Simulation summary

The (001) surface of AgSc(SO4)2 [C2/m] (ending in half a plane of Ag over O, from the bulk band edges) was studied in HSE, where its electron affinity equals 1.9 eV.
The (10-11) surface of BaCaAs2 [P-6m2] (ending in half a plane of As over Ca, from the bulk band edges) was studied in r2SCAN+rVV10, where its electron affinity equals 3.6 eV.